Calculated properties

1. SrTa4O8 (space group No. 160): DFT-r2SCAN volume per atom 14.6 A^3/atom
2. LaTa3O9 (space group Pmmm), start: r²SCAN, carriers: electrons: G₀W₀@r2SCAN, with spin-orbit coupling where it matters, at 300 K m*_DOS (electrons, G0W0) 1.27 m₀
3. K4TeO5 (space group No. 79): DFT-r2SCAN modulus of rigidity (G) 15 GPa, elastic modulus 39 GPa
4. LaAl3Si4 (space group No. 115): DFT-r2SCAN magnetization M 0.00 μ_B/atom
5. CsZnP (space group No. 64): r2SCAN+rVV10 compression modulus 34 GPa
6. SiC (space group No. 61): DD-RSH-CAM calculated minimum direct energy gap less the fundamental gap with the dielectric-dependent range-separated hybrid DD-RSH-CAM 0.07 eV
7. Cs2LiVO4 (space group No. 36): DFT-r2SCAN high-frequency dielectric constant ε∞ (r2SCAN) 2.95
8. HoScGa (space group Pnma): DFT-r2SCAN D_calc 6.58 g/cm³, energy above the convex hull of competing phases -19 meV/atom, Fermi-level density of states 0.57 per eV per atom
9. Ra4Pb3Sn (space group No. 25): r2SCAN with the coupling to phonons linear specific heat coefficient at the r2SCAN level 6.12 mJ/(mol K²)
10. In4Bi3Sb (space group No. 215): r2SCAN+rVV10 magnetization M 0.00 μ_B/atom
11. In6S7 (space group No. 11): DFT-r2SCAN magnetization M 0.00 μ_B/atom
12. Cu2S(10-12) slab (space group No. 194): r2SCAN+rVV10 (remark: perhaps lowered by a distortion) surface energy per unit area 0.46 J m⁻²